Calculated properties

| formula | space group | system | method | remark | result |
|---|---|---|---|---|---|
| a (100) superlattice of rutile TiO2 and SiO2 | - | 5 and 1 cation planes in turn, stress-free, space group P2/m, the ideal rutile cell's axes, single domain at 0 K and fixed strain | GGA-PBEsol | the same calculation in r2SCAN+rVV10 missed its lab check; undoped rutile TiO2 comes out much too soft | relative permittivity perpendicular to the layers, evaluated between ±1 MV/cm 67.5; ΔP<sub>⊥</sub> at an out-of-plane field of 1 MV/cm 5.88 μC/cm2; W<sub>st</sub> (1 MV/cm, E ⊥ layers) 2.93 J/cm³ |
| gas-phase reaction Zn(iPr)2 → Zn(iPr) + iPr | - | - | PBE0-D3(BJ) | the same calculation in ωB97M-V missed its lab check | bond dissociation enthalpy, ΔH_298 231.0 kJ mol⁻¹; reaction entropy at a temperature of 298 K and a pressure of 1 bar 188 J/(mol K) |
| gas-phase dissociative ionization e⁻ + SiH3(NEtMe) → SiH2(NEtMe) + H⁺ + 2 e⁻ | - | - | PBE0-D3(BJ)//ωB97X-D3(BJ) | not checked against measurements | thermodynamic threshold energy at 0 K 17.20 eV |
| low-density amorphous InGaZnO<sub>4</sub> (5.53 g/cm³) | - | In atom (neighbours O at 2.05, 2.09, 2.16 and 2.21 Å; nearest metal Ga at 3.13 Å; 2.09 Å from the defect) at an O vacancy (charge +1; the missing O was bonded to 1 In, 1 Ga and 1 Zn; nearest metals Ga at 1.9 Å, In at 2.1 Å, Zn at 2.7 Å, Zn at 2.8 Å and Zn at 3.4 Å) | LAK on r2SCAN geometries | a learned potential made the glass; it may ionize in a larger cell; this form is never the stable one in HSE06 | s-like net spin within the atom's PAW radius 0.029 electrons; l = 1 projected spin population in the atom's PAW augmentation sphere 0.021 electrons; d contribution to the atomic spin moment inside the PAW sphere 0.008 electrons |
| B<sub>4</sub>LaOs<sub>4</sub> | P4<sub>2</sub>/n | r²SCAN geometry | HSE | - | specific Sharvin conductance, (001) plane 0.395 ×10¹⁵ S/m²; specific Sharvin conductance, (100) plane 0.341 ×10¹⁵ S/m²; specific Sharvin conductance, (110) plane 0.346 ×10¹⁵ S/m²; specific Sharvin conductance, (101) plane 0.386 ×10¹⁵ S/m²; specific Sharvin conductance, (111) plane 0.379 ×10¹⁵ S/m² |
| AlN(0001) with 75% of the surface Al atoms bearing NH<sub>2</sub> and 25% bearing NH<sub>3</sub> | - | reaction N-H* + HfCp2Me2 → N-Hf(C5H5)2Me* + CH4 (HfCp2Me2 = bis(cyclopentadienyl)dimethylhafnium), supercell area of 1.00 nm² | optB88-vdW//r2SCAN+rVV10 | r2SCAN+rVV10 missed its lab check on barriers; a higher saddle may lie on the way; an approximate top, which may be no true saddle; the polar slab has an unscreened field; the saddle may be that of another motion | energy barrier with respect to the adsorbed state 2.31 eV; ΔE<sub>TS</sub> (vs. separated reactants) 1.49 eV |
| the reaction NH3* → NH2* + H* on Rh(111) precovered with 6.0 NH per nm² | - | 1.01 nm² cell | optB88-vdW//rev-vdW-DF2 | not checked against measurements | ΔE<sub>r</sub> (each adsorbed species calculated separately) 0.33 eV |
| C DB with three Si nearest neighbours near the interface of SiO<sub>2</sub>/4H-SiC, polar faces | - | 0.8 Å into the 4H-SiC from interface 2, the C face, (000-1), of 4H-SiC against SiO2, total charge +1, reaction: among the atoms of C-H + H in a bond of the channel, a step that breaks C-H and Si-H and forms C-H and C-Si | r2SCAN + harmonic transition-state theory | one path at one site in one model; a more direct path may be much lower; the products have a lower arrangement; only H's modes are counted; no tunnelling; the same calculation in HSE06 missed its lab check | kinetic isotope effect on the reverse rate constant, k<sub>H</sub>/k<sub>D</sub>, at 125 °C 2.5; kinetic isotope effect on the reverse rate constant, k<sub>H</sub>/k<sub>D</sub>, at 400 °C 1.9 |
| bare anatase TiO2(101) | - | ordered monolayer of the thiol C10H5F17S (R-SH → RS* + H*, R = 1H,1H,2H,2H-perfluorodecyl, H* on a surface anion), 2.58 molecules per nm², 1 per cell | BEEF-vdW on rev-vdW-DF2 geometries | not checked against measurements; protons moved, so the layer isn't quite the equation's product | grafting energy per molecule from the vapour onto the ungrafted surface (favourable when negative) -1.44 eV |
| amorphous oxide with a metal composition of In:Ga:Zn = 2:1:1 | - | In atom (bonded to 6 O; 3.58 Å from the defect) at interstitial H (charge -1; as H on metal; nearest metals Zn at 1.5 Å, Ga at 2.1 Å, In at 2.6 Å, In at 3.2 Å and Ga at 3.5 Å) | LAK on r2SCAN geometries | such values missed their lab check, which had only other elements; a learned potential made the glass; usually not the lowest form at this charge; the sign means little, as η is near 1 | ¹¹⁵In quadrupolar coupling constant C_Q 206 MHz |
| clean tungsten (110) surface | - | reaction [S]* + Hf(NMe2)4 → NMe2* + [S]Hf(NMe2)3* (Hf(NMe2)4 = tetrakis(dimethylamido)hafnium) at a full inhibitor layer of butanethiol (bound by BuSH → C4H9* + S* + ½ H2; 2.7 per nm²), supercell area of 1.48 nm² | optB88-vdW//r2SCAN+rVV10 | not checked against measurements; the separated products may be too high | reaction energy to the fully separated products, referenced to the separated reactants 3.26 eV |
| gas-phase RhBr(CO)<sub>2</sub>⁺ production via e⁻ + RhBr(CO)<sub>3</sub> → RhBr(CO)<sub>2</sub>⁺ + CO + 2e⁻ | - | - | CCSD(T)//ωB97X-D3(BJ) | not checked against measurements | thermodynamic threshold energy at 0 K 10.60 eV |
| NbRh | P2/m | - | RPBE | not checked against measurements; the lattice has imaginary phonons at 295 K in one or more functionals | specific Sharvin conductance, (001) plane 0.743 ×10¹⁵ S/m²; specific Sharvin conductance, (100) plane 0.995 ×10¹⁵ S/m²; specific Sharvin conductance, (010) plane 1.00 ×10¹⁵ S/m²; specific Sharvin conductance, (110) plane 1.06 ×10¹⁵ S/m²; specific Sharvin conductance, (101) plane 0.871 ×10¹⁵ S/m²; specific Sharvin conductance, (011) plane 0.984 ×10¹⁵ S/m² |
| β-N<sub>4</sub>Si<sub>3</sub> | - | Cr-for-Si substitution, q = +1, S = 1/2, approximate Cs symmetry | PBEsol on HSE06 geometries | - | integrated spin density summed over all Cr sites 0.97 electrons; integrated spin density summed over all N sites -0.02 electrons; integrated spin density summed over all Si sites 0.05 electrons |
| CN<sub>4</sub>Si<sub>2</sub> | Aea2 | Mg interstitial, atoms exchanged with reservoirs of the pure elements | rev-vdW-DF2 with HSE06 band edges | a lower state may be missing; not checked against measurements | defect formation energy at mid-gap 0.77 eV; thermodynamically stable charge state at E<sub>F</sub> = E<sub>VBM</sub> + E<sub>g</sub>/2 2 e |
| gas-phase reaction Rh(MeCp)(C2H4)2 + NH3 → Rh(NH2)(C2H4)2 + MeCpH | - | - | ωB97M-V//PBE0-D3(BJ) | not checked against measurements; the saddle lies below the separated products; the barrier from the reactants' complex may be much higher | one-step enthalpic barrier at 298 K, measured from the isolated reactants 165.9 kJ mol⁻¹; G<sub>TS</sub> − ΣG(separated reactants) at 298 K and 1 bar, one step 214 kJ mol⁻¹; G<sub>TS</sub> − ΣG(separated reactants) at 500 K and 1 bar, one step 247 kJ mol⁻¹; G<sub>TS</sub> − ΣG(separated reactants) at 700 K and 1 bar, one step 280 kJ mol⁻¹ |
| gaseous InMe2(SiMe3) | - | name: dimethyl(trimethylsilyl)indium | ωB97X-D3(BJ) | - | distance between the central In atom and a coordinating C atom 2.161 Å; In–Si separation 2.549 Å; C–In–C angle 113 degrees; smallest C–In–Si bond angle 123 degrees; widest C–In–Si angle 124 degrees |
| elementary step CH<sub>3</sub>CH(C)NCHCNC* + * → CH<sub>3</sub>CH(C)NCHC* + CN* on Ni(111) | - | - | optB88-vdW//rev-vdW-DF2 | the same calculation in rev-vdW-DF2 missed its lab check | activation energy (E<sub>a</sub>) relative to the adsorbed reactant state 0.61 eV |
| clean copper (111) surface | - | reaction RuCp2 → C10H9Ru* + H* (by C-H scission; RuCp2 = bis(cyclopentadienyl)ruthenium) at a full inhibitor layer of ethanol (bound by EtOH → C2H5O* + ½ H2; 4.7 per nm²), cell footprint 1.48 nm², gas pressure set to 10 Pa | transition-state theory on rev-vdW-DF2//r2SCAN+rVV10 | not checked against measurements; an unconfirmed saddle; the inhibitors move aside, over an unknown barrier; with estimated vibrations | Arrhenius E<sub>a</sub> of the reaction from the adsorbed state at 250 °C 1.67 eV; log k (base 10, k in s⁻¹) for the surface reaction from the adsorbed state at 250 °C -3.4; decadic logarithm of the reverse reaction rate constant, k in s⁻¹, at 250 °C 8.2; base-10 logarithm of the reactive sticking coefficient, 250 °C -16.4 |
| palladium diffusion in bulk face-centered cubic gold | - | - | RPBE | the same calculation in r2SCAN missed its lab check | energy of Pd in the substitutional position above its ground-state configuration there 0.00 eV; ΔE(Pd_Au–V_Au) vs. the lowest-energy Pd configuration there 0.30 eV |
| a-Al<sub>2</sub>O<sub>3</sub> slab with 7.2 surface OH per nm² | - | bis(ethylbenzene)molybdenum adsorbed on a full inhibitor layer of acetic acid (bound by AcOH + OH* → C2H3O2* + H2O; 5.4 per nm²), less one molecule per cell,, supercell area of 1.11 nm² | transition-state theory on HSE06-D3(BJ)//r2SCAN+rVV10 | not checked against measurements; one patch of a glass that a learned potential made; the reference layer relaxed to a lower form; the slab has a lower form; with estimated vibrations | log10(k<sub>des</sub>/s⁻¹) for molecular desorption at 150 °C 11.2; log10(k<sub>des</sub>/s⁻¹) for molecular desorption at 250 °C 12.6 |
| Al<sub>2</sub>Au | Fm-3m | Cl interstitial, another low-energy configuration, Cl with 2 Al and 2 Au neighbors and 1.67 Å from the closest Al site of the perfect crystal, host Al pushed off-site | r2SCAN+rVV10 on rescaled r2SCAN geometries | not checked against measurements | E − E<sub>ref</sub> (no ZPE, ref. = most stable site in r2SCAN, with Cl adjacent to 4 Al + 1 Au and host Au moved off-lattice) 0.22 eV |
| first activated complex formed as H<sub>2</sub>SO<sub>4</sub> splits the tin–oxygen bond of Sn(OH)<sub>3</sub>-OSn(OH)<sub>3</sub> (a cluster mimicking SnO<sub>2</sub>) in aqueous solution | - | 3 further explicit waters, etchant at 1 mol/L, its parts already together, a path on which the metal first binds the new group; at this point: Sn-O forms | B3LYP-D4/C-PCM | - | r(Sn–O_leaving) 2.114 Å; imaginary frequency magnitude 48 1/cm; forming Sn–O bond distance 3.160 Å; attack angle relative to the bond to the leaving group 80 degrees |
| amorphous Ga-Zn oxide (Ga:Zn = 2:1) | - | Zn atom (bonded to 4 O and 1 H; to 4 O without the defect; 1.88 Å from the defect) at an O vacancy holding one H (charge +1; as H on metal; the missing O was bonded to 2 Ga and 1 Zn; nearest metals Ga at 1.8 Å, Zn at 2.0 Å, Ga at 2.5 Å, Zn at 3.1 Å and Ga at 3.3 Å) | r²SCAN | not checked against measurements; a learned potential made the glass; without the cell's charged background, about 0.2 eV higher per unit of positive charge; with the core hole its sign may differ | initial-state contribution to the Zn 1s binding energy shift from the average over Zn atoms in the defect-free film 0.17 eV; Zn 1s BE shift (initial state only, same atom, defective minus pristine) 0.57 eV |